DFT results

[strained cells' stresses (r2SCAN+U+rVV10)] CuTeCl5 (P-1, #2): longitudinal elastic stiffness given to AMSET = 29 GPa
[r2SCAN meta-GGA] W4Ni4BeB3 (Pm): atomic volume = 10.4 Å³ per atom
[strained cells' levels (r2SCAN, without spin-orbit coupling)] AgCuSc2Te4 (R3m, #160), temperature: 900, bands: hse06, carriers: electrons, doping: 19: CBM deformation potential E_def = 1.4 eV
[r2SCAN+rVV10] BiSnTe (P4/nmm): atomic volume = 32.0 Å³ per atom